DFT (r2SCAN) gives Al substituting for Mg (11-fold site) in Mg4Ag2Cu [R-3m] (1 in 16) a DOS near EF (about ±0.4 eV) of 0.302 states/eV per atom. hybrid DFT (HSE06) gives Cs₂PoI₆(111) surface [Fm-3m, No. 225] (film 13.5 angstroms in thickness) a calculated band gap Eg of 2.6 eV. hybrid DFT (HSE06) gives a substitutional germanium impurity at the indium site in AlInLi₂Se₄ [I-42m, No. 121] (substitution level 1/4) (remark: doubtful: it includes the strain energy of another functional's geometry) a substitution energy E_sub of 1.9 eV. hybrid DFT (HSE06) gives Bi₂Te₂Se(001) surface [P2₁/m, No. 11] (film 11.9 angstroms in thickness) an electron affinity (EA) of 3.8 eV. DFT (r2SCAN) predicts that a neutral carbon vacancy in ZrTiCN [R3m, No. 160] (28-atom simulation cell) has an average outward displacement of the defect's nearest neighbors of 0.110 Å and a largest atomic shift in the host crystal of 0.153 Å. DFT (r2SCAN) gives Mg2Cd4S2Te3Se [C2] (remark: doubtful: the cell and its end members may not have kept one structure) an alloy formation enthalpy from the Immm parent compounds MgCd₂SSe₂ and MgCd₂STe₂ of 5.603 meV/atom. rSCAN predicts that a substitutional silicon impurity at the gallium site in VGaO₄ [Pnc2, No. 30] (25% Si substitution) has a total spin moment per cell of 1 Bohr magnetons and a largest local magnetic moment (spin contribution) of 0.895 Bohr magnetons. DFT (r2SCAN) predicts that IrRuTaMg [F-43m, No. 216] has a formation energy per atom of -0.6 eV/atom. DFT-PBEsol predicts that InSbNb₂O₈ [C2, No. 5] has an electron band mass of 0.90 m_0. rev-vdW-DF2 gives ZrGe3S2Se6 [P1] a calculated band gap Eg of 0.0 eV. PET-OMat-S (machine-learned potential) predicts that a neutral tellurium interstitial in MnTe₂ [Cmcm, No. 63] (in the manganese-rich limit, using a cell of 24 atoms) (remark: doubtful: it includes the strain energy of another functional's geometry) has an E_form of 2.1 eV. r2SCAN+rVV10 predicts that a neutral sulfur vacancy (3-fold site) in AuNi₄S₈ [F-43m, No. 216] (supercell size: 26 atoms, reference: pure elements) has an E_form of 1.1 eV.